formula	symmetry	case	method	remark	result	observed
beta-trisilicon tetranitride	-	O atom occupying a N lattice site (O_N), on the N site with 3 Si neighbours at a mean 1.73 Å, net spin 0 μB at charge +1 and 1 μB at charge 0	DFT (r2SCAN)	one charge is never the lowest (negative U); this method missed its lab check	(+1/0) charge transition level above the VBM 3.44 eV; (+1/0) charge transition level below the CBM 1.55 eV	-
cubic boron monophosphide	-	Mg atom occupying a B lattice site (Mg_B)	hybrid DFT (HSE06)	a charge may not be stable; not checked against measurements	(+1/0) charge transition level above the VBM 0.11 eV; (+1/0) charge transition level below the CBM 1.85 eV	-
diamond cubic elemental silicon	Fd-3m	interstitial Nb (Nb_i), in its lowest form at each charge	DD-r2SCAN	the spin is unsure	(+2/+1) charge transition level above the VBM 0.19 eV; dε(+2/+1)/dP, referenced to the VBM -15 meV/GPa; pressure coefficient of the energy separation from the (+2/+1) level up to the CBM -2 meV/GPa	Si (Fd-3m): defect level above the valence band = 0.18 eV (single crystal, for Nb, double donor, interstitial, DLTS)
4H-carborundum	P6_3mc	Sc atom occupying a C lattice site (Sc_C), on the 2b site with 4 Si neighbours at a mean 1.88 Å	DD-RSH-CAM	less sure for a partly filled d or f shell; a lower state may be missing; a charge may not be stable; this method missed its lab check	(+1/0) charge transition level above the VBM 2.89 eV; (+1/0) charge transition level below the CBM 0.45 eV; (0/−1) charge transition level above the VBM 3.02 eV; (0/−1) charge transition level below the CBM 0.31 eV	SiC (6H, P63mc): defect level above the valence band = 0.55 eV (for Sc, acceptor, thermal ionisation energy, one of two values, Hall or admittance spectroscopy)
interstitial oxygen in amorphous indium zinc oxide (In:Zn = 1:2)	-	at a site where it rests at charge 0 as a peroxide ion, with O bonded to Zn at 1.97 Å, In at 2.09 Å, and O bonded to Zn at 2.06 Å, Zn at 2.12 Å, Zn at 2.18 Å	HSE06 (relaxed in HSE06)	a learned potential made the glass; not checked against measurements, and a related check on crystals missed; one site in one model	(0/−2) charge transition level above the VBM 1.65 eV	-
diamond-cubic germanium	Fd-3m	Zn at a substitutional site (Zn_Ge)	hybrid DFT (HSE06)	an unsure finite-size correction; spin-orbit coupling matters here, and is left out; may be too deep; a charge may not be stable; this method missed its lab check	(0/−1) charge transition level above the VBM 0.21 eV; (0/−1) charge transition level below the CBM 0.55 eV; (−1/−2) charge transition level above the VBM 0.33 eV; (−1/−2) charge transition level below the CBM 0.43 eV	Ge (Fd-3m): defect level above the valence band = 0.1 eV (for Zn, acceptor), defect level above the valence band = 32.98 meV (for Zn, nonhydrogenic acceptor, ionization energy), defect level above the valence band = 0.03 eV (for Zn, double acceptor, first ionization), defect level above the valence band = 0.035 eV (for Zn, double acceptor, first level)
Sb-for-Mo substitution in a freestanding 2H-phase MoS2 monolayer	-	-	hybrid DFT (HSE06)	such values missed their lab check	(+1/0) charge transition level above the VBM 0.24 eV; (+1/0) charge transition level below the CBM 1.99 eV; charge-state transition energy E(+1/0) on the absolute vacuum scale -6.14 eV; (0/−1) charge transition level above the VBM 1.08 eV; (0/−1) charge transition level below the CBM 1.14 eV; charge-state transition energy E(0/-1) on the absolute vacuum scale -5.30 eV	-
O interstitial in 3:2:1 (In:Ga:Zn) amorphous In-Ga-Zn oxide	-	at a site where it rests at charge 0 as a peroxide ion, with O bonded to In at 2.12 Å, In at 2.18 Å, and O bonded to In at 2.19 Å, In at 2.25 Å	hybrid DFT (HSE06)	a learned potential made the glass; not checked against measurements, and a related check on crystals missed; one site in one model	(0/−2) charge transition level above the VBM 1.79 eV	-
HfO2	Pca21	C on Hf's site	DD-RSH-CAM	a charge may not be stable	(+1/0) charge transition level above the VBM 1.72 eV; (+1/0) charge transition level below the CBM 5.38 eV; (−2/−3) charge transition level above the VBM 5.84 eV; (−2/−3) charge transition level below the CBM 1.27 eV; (−3/−4) charge transition level above the VBM 5.87 eV; (−3/−4) charge transition level below the CBM 1.23 eV	-
Ti-doped 2H-WS2 monolayer (free-standing) with Ti replacing W and a neighbouring adsorbed H atom	-	-	r2SCAN+rVV10	the same atoms are lower as another defect; such values missed their lab check	(0/−1) charge transition level above the VBM 0.74 eV; (0/−1) charge transition level below the CBM 1.23 eV; charge-state transition energy E(0/-1) on the absolute vacuum scale -5.21 eV	-
boron nitride	F-43m	Co atom occupying a B lattice site (Co_B), in its lowest form at each charge	hybrid DFT (HSE06)	the spin is unsure; not checked against measurements	(0/−1) charge transition level above the VBM 2.16 eV; dε(0/-1)/dP, referenced to the VBM 9 meV/GPa; pressure coefficient of the energy separation from the (0/-1) level up to the CBM -5 meV/GPa	-
Ge-for-Se substitution in a freestanding 2H-phase MoSe2 monolayer	-	-	rev-vdW-DF2	such values missed their lab check	(+1/0) charge transition level above the VBM -0.18 eV; (+1/0) charge transition level below the CBM 1.68 eV; charge-state transition energy E(+1/0) on the absolute vacuum scale -5.72 eV; (0/−1) charge transition level above the VBM 0.82 eV; (0/−1) charge transition level below the CBM 0.67 eV; charge-state transition energy E(0/-1) on the absolute vacuum scale -4.71 eV	-
α-Al2O3	R-3c	Al-site Bi	hybrid DFT (HSE06)	spin-orbit coupling matters here, and is left out; a charge may not be stable; the host's gap may be too narrow	(0/−1) charge transition level above the VBM 7.03 eV; (0/−1) charge transition level below the CBM 1.08 eV; (−1/−2) charge transition level above the VBM 7.21 eV; (−1/−2) charge transition level below the CBM 0.90 eV	-
CuAu-ordered Ga0.5Al0.5As	P-4m2	Ag atom occupying an Al lattice site (Ag_Al), an ordered alloy	hybrid DFT (HSE06)	less sure for a partly filled d or f shell; a charge may not be stable	(+1/0) charge transition level above the VBM 0.03 eV; (+1/0) charge transition level below the CBM 1.82 eV	-
zincblende Ge0.5Si0.5	-	Ta atom occupying a Ge lattice site (Ta_Ge)	r2SCAN with HSE06 band edges	spin-orbit coupling matters here, and is left out; less sure for a partly filled d or f shell	(0/−1) charge transition level above the VBM 0.55 eV; (0/−1) charge transition level below the CBM 0.55 eV	-
wurtzite gallium mononitride	-	interstitial Ru (Ru_i)	DD-RSH-CAM	a lower state may be missing; less sure for a partly filled d or f shell; a charge may not be stable; this method missed its lab check	(+2/+1) charge transition level above the VBM 3.00 eV; (+2/+1) charge transition level below the CBM 0.63 eV; (+1/0) charge transition level above the VBM 3.17 eV; (+1/0) charge transition level below the CBM 0.47 eV; (0/−1) charge transition level above the VBM 3.57 eV; (0/−1) charge transition level below the CBM 0.06 eV	-
wurtzite aluminium nitride	-	complex formed by a Si atom occupying an Al lattice site and a Ge atom occupying an Al lattice site (Si_Al–Ge_Al), in its lowest form at each charge	DD-r2SCAN	its two charges lie on unlike sites or axes; not checked against measurements	(0/−2) charge transition level above the VBM 5.96 eV; dε(0/-2)/dP, referenced to the VBM 21 meV/GPa; pressure coefficient of the energy separation from the (0/-2) level up to the CBM 23 meV/GPa	-
wurtzite cadmium(II) selenide	-	interstitial F (F_i)	r2SCAN+rVV10 with HSE06 band edges	a lower state may be missing; spin-orbit coupling matters here, and is left out; a charge may not be stable	(+1/−1) charge transition level above the VBM 0.10 eV; (+1/−1) charge transition level below the CBM 1.49 eV	-
free-standing 1T-ZrS2 monolayer with Ta at the Zr site	-	-	hybrid DFT (HSE06)	such values missed their lab check	(+1/0) charge transition level above the VBM 1.59 eV; (+1/0) charge transition level below the CBM 0.47 eV; charge-state transition energy E(+1/0) on the absolute vacuum scale -5.52 eV	-
β-gallia	-	O monovacancy (V_O), on the O site with 3 Ga neighbours at a mean 1.91 Å, net spin 1 μB at charge +1 and 0 μB at charge 0, in a metastable form at charge 0	DFT (r2SCAN)	one charge is never the lowest (negative U); this method missed its lab check	(+1/0) charge transition level above the VBM 1.87 eV; (+1/0) charge transition level below the CBM 1.15 eV	-
tungsten interstitial embedded in the layer of an unsupported 2H-WTe2 monolayer	-	-	rev-vdW-DF2	such values missed their lab check	(+1/0) charge transition level above the VBM 0.09 eV; (+1/0) charge transition level below the CBM 1.00 eV; charge-state transition energy E(+1/0) on the absolute vacuum scale -4.80 eV; (0/−1) charge transition level above the VBM 1.18 eV; (0/−1) charge transition level below the CBM -0.09 eV; charge-state transition energy E(0/-1) on the absolute vacuum scale -3.71 eV	-
an adatom of P on free-standing monolayer 2H-WSe2	-	-	r2SCAN+rVV10	the same atoms are lower as another defect; such values missed their lab check	(+1/0) charge transition level above the VBM 0.05 eV; (+1/0) charge transition level below the CBM 1.66 eV; charge-state transition energy E(+1/0) on the absolute vacuum scale -5.30 eV; (0/−1) charge transition level above the VBM 1.48 eV; (0/−1) charge transition level below the CBM 0.22 eV; charge-state transition energy E(0/-1) on the absolute vacuum scale -3.86 eV	-
alpha-quartz SiO2	P3221	Ir on Si's site, net spin 1 μB at charge +2 and 0 μB at charge +1	hybrid DFT (HSE06)	-	(+2/+1) charge transition level above the VBM 0.14 eV; (+2/+1) charge transition level below the CBM 7.68 eV	-
B-niobia	-	interstitial As (As_i)	hybrid DFT (HSE06)	a lower state may be missing; the host's gap is unsure; this method missed its lab check	(+3/+2) charge transition level above the VBM 3.61 eV; (+3/+2) charge transition level below the CBM 0.56 eV; (+2/−1) charge transition level above the VBM 3.62 eV; (+2/−1) charge transition level below the CBM 0.55 eV	-
chlorine adatom on free-standing single-layer 1T-SnSe2	-	-	hybrid DFT (HSE06)	such values missed their lab check	(+1/−1) charge transition level above the VBM 1.05 eV; (+1/−1) charge transition level below the CBM 0.47 eV; charge-state transition energy E(+1/-1) on the absolute vacuum scale -5.53 eV	-
ordered Ge0.25Si0.75	P-4m2	interstitial Li (Li_i), an ordered alloy	r2SCAN with HSE06 band edges + a hydrogenic model with r2SCAN's band mass	a lower state may be missing; this method missed its lab check	(+1/0) charge transition level above the VBM 0.90 eV; (+1/0) charge transition level below the CBM 0.03 eV	-
sinoite (disilicon dinitride oxide)	-	Ti atom occupying a Si lattice site (Ti_Si), in its lowest form at each charge	DD-r2SCAN	not checked against measurements	(0/−1) charge transition level above the VBM 5.03 eV; dε(0/-1)/dP, referenced to the VBM 30 meV/GPa; pressure coefficient of the energy separation from the (0/-1) level up to the CBM 33 meV/GPa	-
3C-gallium monophosphide	-	Au atom occupying a Ga lattice site (Au_Ga), net spin 3 μB at charge +1 and 2 μB at charge 0	DFT (r2SCAN)	the spin is unsure; one charge would lose its carrier to a band; this method missed its lab check	(+1/0) charge transition level above the VBM -0.03 eV; (+1/0) charge transition level below the CBM 1.88 eV	-
C_Se point defect in unsupported puckered 2D GeSe	-	-	rev-vdW-DF2	such values missed their lab check	(0/−1) charge transition level above the VBM 0.54 eV; (0/−1) charge transition level below the CBM 0.65 eV; charge-state transition energy E(0/-1) on the absolute vacuum scale -4.17 eV; (−1/−2) charge transition level above the VBM 1.12 eV; (−1/−2) charge transition level below the CBM 0.07 eV; charge-state transition energy E(-1/-2) on the absolute vacuum scale -3.59 eV	-
vacancy of Pd in free-standing monolayer PdS2 (pentagonal)	-	-	dielectric-dependent range-separated hybrid r2SCAN	such values missed their lab check	(+1/0) charge transition level above the VBM 0.30 eV; (+1/0) charge transition level below the CBM 2.46 eV; charge-state transition energy E(+1/0) on the absolute vacuum scale -6.23 eV; (0/−1) charge transition level above the VBM 1.53 eV; (0/−1) charge transition level below the CBM 1.23 eV; charge-state transition energy E(0/-1) on the absolute vacuum scale -5.00 eV	-
ordered Hf0.5Zr0.5O2	P2_1	Ta atom occupying a Hf lattice site (Ta_Hf), an ordered alloy	G0W0 from r2SCAN + r2SCAN relaxation energies	spin-orbit coupling matters here, and is left out; less sure for a partly filled d or f shell; the host's gap may be too narrow; not converged with the cell's size; not checked against measurements	(+1/0) charge transition level above the VBM 4.81 eV	-
N on O's site in amorphous In-Ga-Zn oxide (In:Ga:Zn = 1:2:1)	-	at an O site originally bonded to Ga at 1.82 Å, Ga at 1.87 Å, In at 2.08 Å	DFT (r2SCAN)	a learned potential made the glass; not checked against measurements, and a related check on crystals missed; one site in one model	(+1/−1) charge transition level above the VBM 0.74 eV	-